Calculated properties

## HfO₄Zr (Pc), defect pair of a substitutional La impurity at the Zr site and a substitutional La impurity at the Zr site, polar orthorhombic phase, Hf and Zr in alternate (001) planes, charge -1, spin 1/2, about C1 symmetry, nucleus: La with 8 O at 2.30 to 2.85 Å, part of the defect, 2.3 Å from the atom with the most spin
PBEsol on HSE06 geometries results
remark: this charge is never the stable one; the isotropic part lacks core polarization
¹³⁹La isotropic hyperfine coupling constant: 59.8 MHz
anisotropic ¹³⁹La hyperfine coupling constant b (A∥ = a + 2b): 58.3 MHz

## hexagonal La₂O₃, defect pair of a substitutional Zr impurity at the La site and an O self-interstitial, charge +2, spin 1/2, about C1 symmetry, nucleus: La with 7 O at 2.34 to 2.74 Å, 4.76 Å from the atom with the most spin
HSE06 results
remark: the isotropic part lacks core polarization
¹³⁹La isotropic hyperfine coupling constant: 10.6 MHz
anisotropic ¹³⁹La hyperfine coupling constant b (A∥ = a + 2b): 3.55 MHz

## ferroelectric orthorhombic HfO₂, defect pair of a substitutional F impurity at the O site and a substitutional La impurity at the Hf site, charge +1, spin 1/2, on the O site with 3 Hf at a mean 2.10 Å, about C1 symmetry, nucleus: La with 7 O at 2.29 to 2.97 Å and 1 F at 2.46 Å, part of the defect, 2.31 Å from the atom with the most spin
PBEsol on HSE06 geometries results
remark: a lower, rearranged state exists; the electron may be partly the host's own; the isotropic part lacks core polarization
¹³⁹La isotropic hyperfine coupling constant: 58.5 MHz
anisotropic ¹³⁹La hyperfine coupling constant b (A∥ = a + 2b): 54.5 MHz

## zircon-type O₄SiZr, defect pair of a substitutional La impurity at the Zr site and a substitutional La impurity at the Zr site, charge -1, spin 1/2, about Cs symmetry, nucleus: La with 8 O at 2.27 to 2.49 Å, part of the defect, 2.39 Å from the atom with the most spin
r2SCAN on HSE06 geometries results
remark: the isotropic part lacks core polarization
¹³⁹La isotropic hyperfine coupling constant: 2.87 MHz
anisotropic ¹³⁹La hyperfine coupling constant b (A∥ = a + 2b): 37.6 MHz

## m-O₂Zr, defect pair of a substitutional C impurity at the O site and a substitutional La impurity at the Zr site, charge 0, spin 1/2, on the O site with 4 Zr at a mean 2.21 Å, about C1 symmetry, nucleus: La with 6 O at 2.25 to 2.46 Å and 1 C at 2.57 Å, part of the defect, 2.57 Å from the atom with the most spin
r2SCAN on HSE06 geometries results
remark: the isotropic part lacks core polarization
¹³⁹La isotropic hyperfine coupling constant: 6.93 MHz
anisotropic ¹³⁹La hyperfine coupling constant b (A∥ = a + 2b): 17.9 MHz